Calculated properties

LiNiAsO4 (Pnma) was studied in r2SCAN, where its largest atomic moment equals 1.66 μB, its magnetisation equals 0.00 T and its lead of parallel spins over the best other order equals -23 meV per magnetic atom.
Within r2SCANh, CuMn$_6$(P$_3$O$_{10}$)(P$_2$O$_7$)$_2$ (P2$_1$/m) is found to have a largest atomic moment of 4.25 μB, a magnetisation of 0.00 T and a lead of parallel spins over the best other order of -1 meV per magnetic atom.
La$_{23}$Mg$_4$Ir$_7$ (P6$_3$mc) was studied in r2SCAN (remark: the magnetic order is undecided), where its largest atomic moment equals 0.06 μB, its magnetisation equals 0.01 T, its size of the spin polarisation at Fermi level equals 0.00 % and its lead of parallel spins over the best other order equals 1 meV per magnetic atom.
Ca$_7$Mg$_{24}$InO$_{32}$ (Fmmm) was studied in r2SCAN0 (remark: the magnetic order is undecided), where its largest atomic moment equals 0.17 μB and its magnetisation equals 0.02 T.
Ti$_5$MnSb$_2$ (I4/mcm) was studied in r2SCAN, where its largest atomic moment equals 2.62 μB, its magnetisation equals 0.11 T, its size of the spin polarisation at Fermi level equals 23 % and its lead of parallel spins over the best other order equals 8 meV per magnetic atom.
Within r2SCAN, Eu$_3$InN (Pm$\bar{3}$m) is found to have a largest atomic moment of 6.61 μB, a magnetisation of 1.91 T, a size of the spin polarisation at Fermi level of 66 % and a lead of parallel spins over the best other order of 10 meV per magnetic atom.
ZrCuSiAs-type LaMnAsO was studied in r2SCANh, where its largest atomic moment equals 4.13 μB and its magnetisation equals 0.00 T. Measurements on it find an ordered moment of 3.34 μB (ZrCuSiAs type, for Mn, neutron scattering).
Within r2SCAN+U+rVV10, inverse spinel diiron nickel tetraoxide (Imma) is found to have a largest atomic moment of 3.95 μB, a magnetisation of 0.32 T and a lead of parallel spins over the best other order of -212 meV per magnetic atom. Experimentally, NiFe2O4 (inverse spinel, Fd-3m) has an ordered moment of 4.86 μB (for Fe, tetrahedral A site, neutron diffraction). Experimentally, NiFe2O4 (spinel, Fd-3m) has a saturation magnetisation of 0.339 T (290 K).
VIn$_7$Ga$_8$Sb$_{16}$ (I$\bar{4}$2m) was studied in r2SCAN+rVV10, where its largest atomic moment equals 2.08 μB, its magnetisation equals 0.00 T and its lead of parallel spins over the best other order equals -7 meV per magnetic atom.
Within r2SCAN, Sc5ZrCo4 (P4/mmm) is found to have a largest atomic moment of 1.42 μB, a magnetisation of 0.20 T, a size of the spin polarisation at Fermi level of 63 % and a lead of parallel spins over the best other order of 34 meV per magnetic atom.
La2ZnSi (P21/m) was studied in r2SCAN (remark: the magnetic order is undecided), where its largest atomic moment equals 0.07 μB, its magnetisation equals 0.02 T and its size of the spin polarisation at Fermi level equals 39 %.
MnNiAs (Pnma) was studied in r2SCAN, where its largest atomic moment equals 3.92 μB, its magnetisation equals 1.12 T, its size of the spin polarisation at Fermi level equals 78 % and its lead of parallel spins over the best other order equals 18 meV per magnetic atom.
LuCu$_4$Al$_7$O$_{16}$ (P2/m) was studied in r2SCAN+U, where its largest atomic moment equals 0.74 μB, its magnetisation equals 0.00 T and its lead of parallel spins over the best other order equals -3 meV per magnetic atom.
Within r2SCAN, MgMnBi (P2$_1$/m) is found to have a largest atomic moment of 3.92 μB, a magnetisation of 0.00 T, a size of the spin polarisation at Fermi level of 0.00 % and a lead of parallel spins over the best other order of -8 meV per magnetic atom.
VCo$_{47}$Ga$_{16}$ (Fmm2) was studied in r2SCAN, where its largest atomic moment equals 1.85 μB, its magnetisation equals 1.24 T, its size of the spin polarisation at Fermi level equals 63 % and its lead of parallel spins over the best other order equals 31 meV per magnetic atom.
YCrGeO5 (Pbam) was studied in HSE06, where its largest atomic moment equals 2.39 μB, its magnetisation equals 0.00 T and its lead of parallel spins over the best other order equals -39 meV per magnetic atom.